DFT results

Zr2NiIr3 in R-3m, #166 was studied in r²SCAN+rVV10 (remark: doubtful: it includes the strain energy of another functional's geometry), where its ΔH_mix relative to ZrNi2 (Fd-3m) and ZrIr2 (Fd-3m) equals -76.87 meV per atom.

Zr2Ni3Ir in R-3m, #166 was studied in mBEEF (remark: doubtful: the cell and its end members may not have kept one structure), where its ΔH_mix relative to ZrNi2 (Fd-3m) and ZrIr2 (Fd-3m) equals -79.84 meV per atom.